First-principles data

## scheelite-type ScVO4 in I41/a, neutral O vacancy
r²SCAN+rVV10 results
M_tot(with vacancy) − M_tot(pristine): 2 μ_B

## Co4FeNi8 in I4/m, neutral Ni vacancy
r2SCAN results
M_tot(with vacancy) − M_tot(pristine): -0.61 μ_B